Calculated properties

At the r2SCAN level, Ca<sub>6</sub>ZrS<sub>8</sub> (No. 225) shows a gap slope with pressure of -36.5 meV/GPa, a calculated gap slope with log volume of 2.00 eV, a calculated least direct gap slope with log volume of 2.00 eV and a hydrostatic bulk modulus of 54.7 GPa.
At the r2SCAN+rVV10 level, Cd5Te4Se (P3m1) shows a gap slope with pressure of 24.9 meV/GPa, a calculated gap slope with log volume of -1.10 eV, a calculated least direct gap slope with log volume of -1.10 eV and a hydrostatic bulk modulus of 44.1 GPa.
According to r2SCAN+rVV10, C6H6CuN8O4 (P21/c) has a gap slope with pressure of 5.9 meV/GPa, a calculated gap slope with log volume of -0.12 eV, a calculated least direct gap slope with log volume of -0.13 eV and a hydrostatic bulk modulus of 19.6 GPa.
At the r2SCAN level, KY(NH<sub>2</sub>)<sub>4</sub> (No. 15) shows a gap slope with pressure of 186 meV/GPa, a calculated gap slope with log volume of -3.22 eV, a calculated least direct gap slope with log volume of -2.72 eV and a hydrostatic bulk modulus of 17.3 GPa.
At the r2SCAN level, hexagonal delafossite CuScO<sub>2</sub> shows a gap slope with pressure of -1.5 meV/GPa, a calculated gap slope with log volume of 0.21 eV, a calculated least direct gap slope with log volume of 0.41 eV and a hydrostatic bulk modulus of 143 GPa.
According to r2SCAN+rVV10, C<sub>6</sub>H<sub>8</sub>Cl<sub>2</sub>N<sub>4</sub>S<sub>2</sub> (No. 14) has a gap slope with pressure of -81.7 meV/GPa, a calculated gap slope with log volume of 1.33 eV, a calculated least direct gap slope with log volume of 1.57 eV and a hydrostatic bulk modulus of 16.3 GPa.
At the r2SCAN+rVV10 level, YInTe<sub>2</sub> (No. 10) shows a gap slope with pressure of -174 meV/GPa, a calculated gap slope with log volume of 5.10 eV, a calculated least direct gap slope with log volume of 2.37 eV and a hydrostatic bulk modulus of 29.3 GPa.
At the r2SCAN level, Mg<sub>2</sub>WO<sub>5</sub> (No. 63) shows a gap slope with pressure of -5.2 meV/GPa, a calculated gap slope with log volume of 0.64 eV, a calculated least direct gap slope with log volume of -0.09 eV and a hydrostatic bulk modulus of 125 GPa.
At the r2SCAN level, AgFeCr<sub>4</sub>Se<sub>8</sub> (No. 216) shows a gap slope with pressure of -30.5 meV/GPa, a calculated gap slope with log volume of 2.26 eV, a calculated least direct gap slope with log volume of 0.43 eV, a log moment slope with log volume of 0.52 and a hydrostatic bulk modulus of 74.2 GPa.
According to r2SCAN+U, Ba<sub>2</sub>CoF<sub>6</sub> (No. 64) has a gap slope with pressure of -16.0 meV/GPa, a calculated gap slope with log volume of 1.08 eV, a calculated least direct gap slope with log volume of 0.99 eV, a log moment slope with log volume of -0.01 and a hydrostatic bulk modulus of 67.3 GPa.
According to r2SCAN+rVV10, Na2InAlS4 (I-4) has a gap slope with pressure of 19.6 meV/GPa, a calculated gap slope with log volume of -0.54 eV, a calculated least direct gap slope with log volume of -0.54 eV and a hydrostatic bulk modulus of 27.6 GPa.
At the r2SCAN+rVV10 level, C18H16CdN14O2 (P-1) shows a gap slope with pressure of -55.1 meV/GPa, a calculated gap slope with log volume of 1.27 eV, a calculated least direct gap slope with log volume of 1.32 eV and a hydrostatic bulk modulus of 23.0 GPa.
According to r2SCAN+U, InCr(BO3)2 (R-3) has a gap slope with pressure of 22.6 meV/GPa, a calculated gap slope with log volume of -4.18 eV, a calculated least direct gap slope with log volume of -4.05 eV, a log moment slope with log volume of 0.13 and a hydrostatic bulk modulus of 185 GPa.
At the r2SCAN level, kyawthuite (BiSbO<sub>4</sub>) (No. 15) shows a gap slope with pressure of 12.8 meV/GPa, a calculated gap slope with log volume of -1.53 eV, a calculated least direct gap slope with log volume of -1.52 eV and a hydrostatic bulk modulus of 119 GPa.
At the r2SCAN level, SrZnF<sub>4</sub> (No. 14) shows a gap slope with pressure of 27.6 meV/GPa, a calculated gap slope with log volume of -2.18 eV, a calculated least direct gap slope with log volume of -3.03 eV and a hydrostatic bulk modulus of 79.2 GPa.
Experiment gives NaH (NaCl, Fm-3m) a bulk modulus of 19 GPa. At the r2SCAN level, NaH (No. 221) shows a gap slope with pressure of 4.2 meV/GPa, a calculated gap slope with log volume of -0.11 eV, a calculated least direct gap slope with log volume of -3.03 eV and a hydrostatic bulk modulus of 25.3 GPa.
According to r2SCAN, LiTcF<sub>6</sub> (No. 225) has a gap slope with pressure of -34.4 meV/GPa, a calculated gap slope with log volume of 1.21 eV, a calculated least direct gap slope with log volume of 0.31 eV, a log moment slope with log volume of 0.01 and a hydrostatic bulk modulus of 35.3 GPa.
At the r2SCAN level, Cu2HgSiSe2S2 (Fmm2) shows a gap slope with pressure of 43.3 meV/GPa, a calculated gap slope with log volume of -3.08 eV, a calculated least direct gap slope with log volume of -3.08 eV and a hydrostatic bulk modulus of 71.2 GPa.
According to r2SCAN+U, LiAc<sub>3</sub>Cr<sub>2</sub>O<sub>9</sub> (No. 5) has a gap slope with pressure of -4.5 meV/GPa, a calculated gap slope with log volume of 0.72 eV, a calculated least direct gap slope with log volume of 0.64 eV, a log moment slope with log volume of 0.30 and a hydrostatic bulk modulus of 161 GPa.
According to r2SCAN, CaPdP<sub>2</sub>O<sub>7</sub> (No. 74) has a gap slope with pressure of -27.1 meV/GPa, a calculated gap slope with log volume of 2.05 eV, a calculated least direct gap slope with log volume of 1.99 eV and a hydrostatic bulk modulus of 75.6 GPa.
At the r2SCAN level, Y2BeO4 (Pnma) shows a gap slope with pressure of 19.3 meV/GPa, a calculated gap slope with log volume of -2.15 eV, a calculated least direct gap slope with log volume of -2.15 eV and a hydrostatic bulk modulus of 111 GPa.
According to r2SCAN+rVV10, K2TeSe3 (P21/c) has a gap slope with pressure of -81.0 meV/GPa, a calculated gap slope with log volume of 1.06 eV, a calculated least direct gap slope with log volume of 0.60 eV and a hydrostatic bulk modulus of 13.1 GPa.
According to r2SCAN+rVV10, Y<sub>3</sub>InTe<sub>6</sub> (No. 36) has a gap slope with pressure of -27.6 meV/GPa, a calculated gap slope with log volume of 1.22 eV, a calculated least direct gap slope with log volume of 2.24 eV and a hydrostatic bulk modulus of 44.3 GPa.
According to r2SCAN, Sr<sub>2</sub>Pt<sub>3</sub>O<sub>8</sub> (No. 166) has a gap slope with pressure of -4.1 meV/GPa, a calculated gap slope with log volume of 0.50 eV, a calculated least direct gap slope with log volume of -0.05 eV and a hydrostatic bulk modulus of 123 GPa.